r²SCAN predicts that As2BaMn2 (I4/mmm) has an average Bader charge of Ba of 1.38 e, an average Bader charge of Mn of 0.77 e and an average Bader charge of As of -1.46 e.
r²SCAN+rVV10 gives Br8Hg2PtTl2 (C2/m) a ΔEf of -0.63 eV per atom.
HSE predicts that S4TaTc (Pm) has a calculated smallest valence-to-conduction band separation at the same k-point of 1.81 eV, a bandgap calculated with spin–orbit coupling (SOC) of 0.93 eV and a calculated direct gap Eg,dir with spin-orbit coupling included of 1.64 eV.
r²SCAN gives Ta3W (Cm) a density of states at the Fermi energy including spin-orbit interaction of 1.02 per eV per atom and a cohesive energy Ec including the spin-orbit interaction of 7.57 eV per atom.
r²SCAN gives La8IrAg2 (C2/m) an average atomic basin volume of lanthanum from Bader analysis of 30.5 Å³, an average atomic basin volume of iridium from Bader analysis of 35.2 Å³ and an average atomic basin volume of silver from Bader analysis of 35.5 Å³.
r²SCAN predicts that Cr2O8RbRh (C2/m) has a rubidium 4p occupation number per atom of 6.0, a centroid of the occupied Rb 4p PDOS (E_VBM = 0) of -9.24 eV, a chromium 3d occupation number per atom of 3.9, a centroid of the occupied Cr 3d PDOS (E_VBM = 0) of -4.84 eV, a rhodium 4d occupation number per atom of 7.0 and a centroid of the occupied Rh 4d PDOS (E_VBM = 0) of -2.77 eV.
r²SCAN predicts that ZrCrCo4 (F-43m) has an unscreened plasma energy of the conduction electrons of 3.56 eV, an energy of the lowest-lying plasmon of 9.56 eV, a solar absorptance at zero transmittance of 38 %, a light transmittance τv of a 10 nm layer of 17 % and an average interband contribution to Im(ε) in the 800–2500 nm range of 45.
r²SCAN+U+rVV10 gives Br8Fe2Mg (C2/m) a conduction-band density-of-states effective mass of 14 m₀, an effective DOS Nc (T = 300 K) of 1.3e+21 per cm³, an energy separation to the next conduction band of the same spin of 0.00 eV, an effective mass of a hole (m*h) of 4.3 m₀, a mh* (DOS) of 6.7 m₀ and a NV (300 K) of 4.4e+20 per cm³.
r²SCAN predicts that Au6Ba2GeSb (C2/m) has a germanium 4p occupation number per atom of 3.3, an occupied Ge 4p band centre relative to EF of -3.53 eV, an antimony 5s occupation number per atom of 1.8, an occupied Sb 5s band centre relative to EF of -9.62 eV, an antimony 5p occupation number per atom of 3.9 and an occupied Sb 5p band centre relative to EF of -3.46 eV.
r²SCAN+rVV10 gives C17H13BrClNO (P-1) a minimum H–N interatomic distance of 1.02 Å, a minimum H–O interatomic distance of 1.02 Å, a minimum C–H interatomic distance of 1.08 Å, a minimum C–O interatomic distance of 1.35 Å, a C–C nearest-neighbor distance of 1.36 Å and a minimum C–Cl interatomic distance of 1.74 Å.
r²SCAN+rVV10 gives CsRb2K2P4 (C2/m) a mean atomic volume of 30.7 Å³/atom.
r²SCAN+U gives InO12P3Ti2 (R-3c) a size of the Ti NMR quadrupolar coupling CQ of 6.04 MHz, a frequency of the uppermost Ti NQR line of 1.29 MHz, a Vzz(P) of -0.62 ×10²¹ V/m² and an asymmetry parameter of the electric field gradient at P of 0.91.